{"formula": "NaTi2Se3", "sg": "P63/mmc", "xc": "r2SCAN", "max. atomic moment [Bohr magnetons]": 1.02, "magnetisation μ_0M [T]": 0.00, "modulus of the electron spin polarization P(E_F) [%]": 0.00, "energetic preference for ferromagnetism over the lowest-lying alternative ordering [meV per magnetic atom]": -7}
{"formula": "Sc₇Si₃", "sg": "I4/mcm, No. 140", "xc": "r2SCAN", "max. atomic moment [Bohr magnetons]": 0.32, "magnetisation μ_0M [T]": 0.00, "modulus of the electron spin polarization P(E_F) [%]": 0.00, "energetic preference for ferromagnetism over the lowest-lying alternative ordering [meV per magnetic atom]": -11}
{"formula": "Gd₃Ni₂Pb", "sg": "Pnma, No. 62", "xc": "r2SCAN", "max. atomic moment [Bohr magnetons]": 7.20, "magnetisation μ_0M [T]": 1.85, "modulus of the electron spin polarization P(E_F) [%]": 4, "energetic preference for ferromagnetism over the lowest-lying alternative ordering [meV per magnetic atom]": 16}
{"formula": "CaTiC", "sg": "P4/nmm", "xc": "r2SCAN", "remark": "the magnetic order is undecided", "max. atomic moment [Bohr magnetons]": 0.08, "magnetisation μ_0M [T]": 0.00}
{"formula": "SrTaSO₇", "sg": "Cm, No. 8", "xc": "r2SCAN", "remark": "the magnetic order is undecided", "max. atomic moment [Bohr magnetons]": 0.50, "magnetisation μ_0M [T]": 0.05, "energetic preference for ferromagnetism over the lowest-lying alternative ordering [meV per magnetic atom]": 0.0}
{"formula": "LuYVMnC3", "sg": "Cm", "xc": "r2SCAN", "max. atomic moment [Bohr magnetons]": 2.55, "magnetisation μ_0M [T]": 0.00, "modulus of the electron spin polarization P(E_F) [%]": 0.00, "energetic preference for ferromagnetism over the lowest-lying alternative ordering [meV per magnetic atom]": -50}
{"formula": "rutile-type VF₂", "xc": "r²SCAN+U", "max. atomic moment [Bohr magnetons]": 2.28, "magnetisation μ_0M [T]": 0.00, "energetic preference for ferromagnetism over the lowest-lying alternative ordering [meV per magnetic atom]": -4.2}
{"formula": "Cr3BC", "sg": "Pnma", "xc": "r2SCAN", "max. atomic moment [Bohr magnetons]": 1.37, "magnetisation μ_0M [T]": 0.00, "modulus of the electron spin polarization P(E_F) [%]": 0.00}
{"formula": "BiNbReO₆", "sg": "R3, No. 146", "xc": "r²SCANh", "max. atomic moment [Bohr magnetons]": 1.35, "magnetisation μ_0M [T]": 0.00, "energetic preference for ferromagnetism over the lowest-lying alternative ordering [meV per magnetic atom]": -90}
{"formula": "ErFeZn₂", "sg": "P1, No. 1", "xc": "r2SCAN", "remark": "4f moments left out", "max. atomic moment [Bohr magnetons]": 2.87, "magnetisation μ_0M [T]": 0.45, "modulus of the electron spin polarization P(E_F) [%]": 19}
{"formula": "YNiRuIrPdZn", "sg": "Cm, No. 8", "xc": "r2SCAN", "remark": "the magnetic order is undecided", "max. atomic moment [Bohr magnetons]": 0.32, "magnetisation μ_0M [T]": 0.01, "modulus of the electron spin polarization P(E_F) [%]": 1, "energetic preference for ferromagnetism over the lowest-lying alternative ordering [meV per magnetic atom]": 0.0}
{"formula": "Ti₃S₄F", "sg": "P2₁/c, No. 14", "xc": "r²SCAN+rVV10", "max. atomic moment [Bohr magnetons]": 0.62, "magnetisation μ_0M [T]": 0.00}
{"formula": "Cu₂Sn₂O₅", "sg": "P1, No. 1", "xc": "r²SCAN+rVV10", "max. atomic moment [Bohr magnetons]": 0.59, "magnetisation μ_0M [T]": 0.00, "modulus of the electron spin polarization P(E_F) [%]": 3, "energetic preference for ferromagnetism over the lowest-lying alternative ordering [meV per magnetic atom]": -50}
{"formula": "VCo₃Pd₂", "sg": "C2/m, No. 12", "xc": "PBEsol", "max. atomic moment [Bohr magnetons]": 1.60, "magnetisation μ_0M [T]": 0.65, "modulus of the electron spin polarization P(E_F) [%]": 34, "energetic preference for ferromagnetism over the lowest-lying alternative ordering [meV per magnetic atom]": 4}
{"formula": "ScFe₂Ge", "sg": "P6₃/mmc, No. 194", "xc": "r2SCAN", "max. atomic moment [Bohr magnetons]": 2.42, "magnetisation μ_0M [T]": 0.78, "modulus of the electron spin polarization P(E_F) [%]": 51, "energetic preference for ferromagnetism over the lowest-lying alternative ordering [meV per magnetic atom]": 42}
{"formula": "Ni₂Pd₆Te", "sg": "I4/mmm, No. 139", "xc": "r2SCAN", "remark": "the magnetic order is undecided", "max. atomic moment [Bohr magnetons]": 1.11, "magnetisation μ_0M [T]": 0.25, "modulus of the electron spin polarization P(E_F) [%]": 38}